First-principles data

When Ru$_3$Sr$_2$BaO$_9$ (space group R3m) is calculated with PBEsol (remark: doubtful: the cell and its end members may not have kept one structure), the energy of mixing from BaRuO3 and SrRuO3 in the R-3m structure is 2.303 meV/atom.